crystal & symmetry & system & functional & remark & result \\
\hline
MgPd14In & P4/mmm & neutral In-on-Pd antisite (site 4 of 5), 32-atom cell & r²SCAN+SOC & - & electronic DOS in a window of about ±0.4 eV centered on the Fermi energy 0.998 states/eV per atom \\
Mo-Al compound MoAl$_5$ & No. 15 & Mn incorporated on the Al sublattice (next to 9 Al and 3 Mo), 1/30 substitution & HSE & - & electronic DOS in a window of about ±0.4 eV centered on the Fermi energy 0.188 states/eV per atom; degree of spin polarisation around E$_F$ -14.11 %; cell spin magnetic moment 4.454 μB; max. atomic spin moment m$_s$ 4.054 μB \\
VF$_3$ (vanadium fluoride) & No. 221 & neutral interstitial H atom, calculated in a cell of 32 atoms & MS1 & - & electronic DOS in a window of about ±0.4 eV centered on the Fermi energy 0.587 states/eV per atom; degree of spin polarisation around E$_F$ 100 %; cell spin magnetic moment 17 μB; max. atomic spin moment m$_s$ 1.910 μB \\
Sr-Pd-Au-Zn compound Sr$_2$PdAuZn$_2$ & No. 26 & - & optB88-vdW & - & electronic DOS in a window of about ±0.4 eV centered on the Fermi energy 0.505 states/eV per atom \\
Sr-Rh-Au compound Sr$_4$RhAu & No. 123 & - & GGA-PBEsol & - & electronic DOS in a window of about ±0.4 eV centered on the Fermi energy 0.423 states/eV per atom \\
fcc Pt & - & Mo at a substitutional site, 1/27 substitution & DFT-LDA & - & electronic DOS in a window of about ±0.4 eV centered on the Fermi energy 1.363 states/eV per atom \\
YNb2Ru3 & P4/mmm & neutral Ru-on-Nb antisite, 24-atom cell & GGA-PBEsol & - & electronic DOS in a window of about ±0.4 eV centered on the Fermi energy 0.858 states/eV per atom \\
Ca-Ag-Ga compound CaAg$_2$Ga$_2$ & No. 129 & neutral Ga vacancy (4-fold site), calculated in a cell of 30 atoms & r²SCAN & - & electronic DOS in a window of about ±0.4 eV centered on the Fermi energy 0.443 states/eV per atom \\
V-Ag compound V$_3$Ag$_2$ & No. 139 & Fe incorporated on the vanadium sublattice (8-fold site), 1/15 substitution & r²SCAN & - & electronic DOS in a window of about ±0.4 eV centered on the Fermi energy 0.905 states/eV per atom \\
NbVW2Ti4C8 & C2/m & - & r²SCAN & - & electronic DOS in a window of about ±0.4 eV centered on the Fermi energy 0.357 states/eV per atom; energy relative to the composition-weighted average of NbWTi$_2$C$_4$ and VWTi$_2$C$_4$ in their R$\bar{3}$m forms 6.508 meV atom⁻¹ \\
Ta-Mn-Ni compound Ta$_2$Mn$_3$Ni & No. 194 & - & GGA-PBEsol & - & electronic DOS in a window of about ±0.4 eV centered on the Fermi energy 0.976 states/eV per atom; Hill-averaged shear modulus G$_H$ 120.0 GPa; aggregate Young's modulus Y (VRH) 314.2 GPa; single-crystal elastic constant C11 449.4 GPa; single-crystal elastic constant C12 215.2 GPa; single-crystal elastic constant C13 168.6 GPa \\
HfTi$_4$S$_{10}$ (hafnium titanium sulfide) & No. 164 & - & rVV10 & doubtful: the average over energy may be far from the value at the Fermi level itself, and can even change the other way & electronic DOS in a window of about ±0.4 eV centered on the Fermi energy 0.237 states/eV per atom \\